Simulation summary

crystal; symmetry; case; method; result
RhPtAg; P2/m; 1 + 1 superlattice; BLYP; density of states within about 0.4 eV of the Fermi energy 1.360 states/eV per atom
Ge4N4SO; Cm; -; SevenNet-l3i5 (machine-learned potential); ΔHf -0.34 eV per atom
MgZnC; R-3m; superlattice period 2 + 2; hybrid DFT (HSE06); calculated bandgap 0.93 eV
AlVO4; Fd-3m; -; TASK; conduction-band effective mass 2.97 m_0
Ti2SiGe; Pmc21; 1 + 1 superlattice; DFT (r2SCAN); average bond length from Ge to its 9 closest atoms 2.616 Å
FePtAuCu; I-4m2; -; EAM (force field); mean atomic volume 13.4 Å³/atom
AlB2-type WB2; P6/mmm; -; DFT (r2SCAN); ΔHf -0.05 eV per atom
FeB-type TiSi; Pnma; -; DFT (PBEsol); density of states within about 0.4 eV of the Fermi energy 0.400 states/eV per atom
NbVRe2B4; Amm2; -; PET-OMAD-S (machine-learned potential); Debye characteristic temperature from elastic data 574.3 K
Na2TiCrSe4; P2/m; -; MACE-MPA-0 (machine-learned potential); "polycrystalline shear modulus in the Voigt-Reuss-Hill approximation 25.69 GPa; Hill-averaged Young's modulus 64.62 GPa; polycrystalline Poisson's ratio ν (Hill average) 0.258; speed of sound (longitudinal, polycrystalline) 4.202 km/s; shear sound speed (polycrystalline) 2.401 km/s; Debye characteristic temperature from elastic data 285.6 K"
MgHfZrIn; Pmma; superlattice period 1 + 1; BLYP; density of states within about 0.4 eV of the Fermi energy 0.851 states/eV per atom
Co2PtAl3; P4/mmm; -; DFT (PBEsol); K0 198 GPa